DFT results

With r²SCAN, we obtain for La4Rh3Ga (space group Pmm2) an ε2 at 3 eV excluding the intraband (Drude) term of 15 and an ε2 at 5 eV excluding the intraband (Drude) term of 7.2.

Calculations on Pd₈Se (space group No. 139) with r²SCAN yield an ε2 at 3 eV excluding the intraband (Drude) term of 9.7 and an ε2 at 5 eV excluding the intraband (Drude) term of 4.6.

Calculations on Sr₂AgZn₃Si₄ (space group No. 115) with r²SCAN yield a wavelength of the reflectance dip of 570 nm and a reflectance at the dip of 43 %.

With r2SCAN+U, we obtain for FrNiPdF₅ (space group No. 74) a Ni spin moment magnitude (with SOC) of 1.74 μB.